We ran r2SCAN+rVV10 shifted to the HSE06 gap on monoclinic InGdBr6 (space group C2) and found that its direct optical absorption onset E_onset at 1 μm⁻¹ is 3.86 eV, its computed absorption edge offset above E_g is 0.16 eV, its direct optical absorption onset E_onset at 10 μm⁻¹ is 4.11 eV, its α_dir(589 nm) is 0.00 per μm and its maximum theoretical PV efficiency for a 0.5-micrometer-thick absorber (direct absorption only) is 0.2 %.
When LaFeCo3B (space group P6/mmm) is calculated with r2SCAN meta-GGA, the m(Fe) is 2.94 Bohr magnetons, the m(Co) is 0.99 Bohr magnetons and the m(B) is -0.08 Bohr magnetons.
When YPdZnSi2 (space group I-4m2) is calculated with r2SCAN meta-GGA, the product of resistivity and electron mean free path along the least favourable axis is 21.1 ×10⁻¹⁶ Ω m².
When hexagonal TlPdLa (space group P-62m) is calculated with r2SCAN meta-GGA (remark: metallic, and in good metals electrons carry most of the heat), the κ_e (Wiedemann–Franz, 300 K) is 10 W/(m K), the B/G ratio is 3.15, the v_l is 3.34 km/s, the transverse sound velocity is 1.58 km/s, the average sound velocity is 1.77 km/s, the Debye temperature T_D is 182 K and the minimum lattice contribution to the thermal conductivity is 0.43 W/(m K).